First-principles data

## In5P4As (C2/m)
mBEEF results
density of states within about 0.4 eV of the Fermi level: 0.464 states/eV per atom

## orthorhombic MnNi<sub>5</sub> (Cmmm), (100) slab, 7.0 Å thick
DFT-r2SCAN results
density of states within about 0.2 eV of the Fermi level: 0.877 states/eV per atom
largest spin moment on one atom: 4.089 μB

## beta-molybdenum disilicide (P6<sub>2</sub>22), C<sub>Si</sub>, substituted fraction x = 1/18
DFT-r2SCAN results
calculated gap between filled and empty levels: 0.095 eV

## rhombohedral MgNiO<sub>3</sub> (R-3), V<sub>O</sub> (q = 0), 40-atom supercell, elemental reference states
DFT-HSE06 results
remark: doubtful: it includes the strain energy of another functional's geometry
formation energy: 1.1 eV

## tetragonal BaMgBi<sub>2</sub> (P4/nmm), (100) slab, 9.3 Å thick
DFT-PBEsol results
work function: 3.6 eV

## PdNi3N (Cm)
DFT-r2SCAN results
remark: doubtful: the average over energy may be far from the value at the Fermi level itself, and can even change the other way
density of states within about 0.4 eV of the Fermi level: 0.916 states/eV per atom

## rhombohedral Co<sub>3</sub>Al<sub>3</sub>Si (R-3m), Bi<sub>Si</sub>, substituted fraction x = 1/4
DFT-HSE06 results
remark: doubtful
net spin moment of the cell: 7.417 μB

## orthorhombic Sc<sub>5</sub>Sb<sub>4</sub>Se (Immm), (010) slab, 8.6 Å thick
DFT-r2SCAN results
remark: doubtful
density of states within about 0.2 eV of the Fermi level: 0.319 states/eV per atom

## BaSrBiAt (R3m), K substituting for Sr, 1 in 7
DFT-PBEsol results
calculated widest gap near the Fermi level: 0.795 eV
calculated gap between filled and empty levels: 0.000 eV

## tetragonal Sc<sub>3</sub>HfCu<sub>2</sub> (P4mm), (110) slab, 9.0 Å thick
DFT-PBEsol results
surface energy: 1.4 J/m²

## Mg4Rh7As6 (Im-3m), Cu substituting for Mg, 1 in 8
optB88-vdW results
remark: doubtful: it includes the strain energy of another functional's geometry
substitution energy: 1.9 eV

## orthorhombic PtSnTe (Pca2<sub>1</sub>), Pt<sub>Te</sub> (q = 0), 24-atom supercell, elemental reference states
r2SCAN+SOC results
remark: doubtful: it includes the strain energy of another functional's geometry
formation energy: 1.9 eV

## rhombohedral LiLa<sub>2</sub>FeO<sub>6</sub> (R-3), Zr<sub>La</sub>, substituted fraction x = 1/8
PBE0 results
remark: not the ground state
calculated gap between filled and empty levels: 3.108 eV
net spin moment of the cell: 11 μB
largest spin moment on one atom: 2.698 μB

## orthorhombic Cu<sub>3</sub>BiSe<sub>4</sub> (Pmn2<sub>1</sub>), (110) slab, 10.4 Å thick
r2SCAN+D3(BJ)+SOC results
remark: doubtful: it includes the strain energy of another functional's geometry
surface energy: 0.4 J/m²

## InGaAs2 (Pmm2), neutral As-on-Ga antisite (site 1 of 2), 24-atom cell, from the pure elements
BEEF-vdW results
remark: doubtful: it includes the strain energy of another functional's geometry
formation energy: 2.0 eV

## monoclinic Au<sub>2</sub>Cu<sub>3</sub>Al<sub>2</sub> (C2/m), (001) slab, 18.9 Å thick
SCAN+rVV10 results
calculated band gap: 0.0 eV

## ordered MoS0.5Se0.5Te, substitutional bismuth impurity at the selenium site in a sheet, 1/6 substitution
DFT-PBEsol results
remark: doubtful
net spin moment of the cell: 0.500 μB
largest spin moment on one atom: 0.081 μB

## orthorhombic Sr<sub>4</sub>FeSbO<sub>8</sub> (Cmmm)
TASK results
remark: not the ground state
largest spin moment on one atom: 4.216 μB

## monoclinic LiSr<sub>2</sub>Fe<sub>2</sub>N<sub>3</sub> (C2/c), V<sub>N</sub> (q = 0) (3-fold site), 32-site supercell
DFT-HSE06 results
density of states within about 0.4 eV of the Fermi level: 0.039 states/eV per atom
spin polarisation near the Fermi level: 36.32 %
net spin moment of the cell: 1 μB
largest spin moment on one atom: 2.753 μB

## tetragonal SnTe<sub>3</sub> (P4/mmm), (110) slab, 15.7 Å thick
r2SCAN+rVV10 results
remark: doubtful: it includes the strain energy of another functional's geometry
surface energy: 0.3 J/m²

## trigonal Ni<sub>2</sub>AuSn<sub>2</sub> (P3m1)
DFT-PBEsol results
bulk modulus: 135 GPa

## rhombohedral Ir<sub>3</sub>RhCo<sub>4</sub> (R3m), (11-20) slab, 5.3 Å thick
DFT-r2SCAN results
surface energy: 2.6 J/m²

## orthorhombic CuPtSb (Cmce), (001) slab, 12.9 Å thick
DFT-r2SCAN results
mean distance to the nearest neighbour: 2.596 Å
distance between the film's outermost nuclei: 12.57 Å
shortest distance between two atoms: 2.531 Å

## rhombohedral CuCoS<sub>2</sub> (R-3m), (11-20) slab, 14.9 Å thick
HISS results
ionization energy: 6.4 eV

## Ti2TaRu6Al3 (P-3m1), (10-10) surface, 7.4 Å film
DFT-HSE06 results
remark: doubtful: it includes the strain energy of another functional's geometry
surface energy: 3.0 J/m²

## cubic MnCo<sub>7</sub> (Fm-3m)
DFT-r2SCAN results
lattice constant a: 7.098 Å

## TiV2Ru (F-43m), (110) surface, 8.5 Å film
DFT-PBEsol results
surface energy: 2.7 J/m²

## cubic SrCaPtAu (F-43m)
DFT-r2SCAN results
formation energy: -0.8 eV per atom

## tetragonal W<sub>2</sub>GaSi<sub>3</sub> (P4mm)
v2-sregTM results
density of states within about 0.4 eV of the Fermi level: 0.315 states/eV per atom

## monoclinic Nb<sub>4</sub>MoSi<sub>3</sub> (C2/c)
DFT-HSE06 results
density of states within about 0.4 eV of the Fermi level: 0.462 states/eV per atom

## CaSb (P-62m), neutral Ca vacancy (site 2 of 2), 36-atom cell, Sb-rich
TM results
remark: doubtful: it includes the strain energy of another functional's geometry
formation energy: 1.8 eV

## orthorhombic Ga<sub>4</sub>Al<sub>3</sub>P<sub>7</sub> (Imm2), Pb<sub>Ga</sub> (site 2 of 2), substituted fraction x = 1/8
DFT-PBEsol results
calculated widest gap near the Fermi level: 0.744 eV
calculated gap between filled and empty levels: 0.000 eV